Compound, Symmetry, Functional, Bulk elastic modulus [GPa]
SnNb5Se8, C2/m, r2SCAN, 72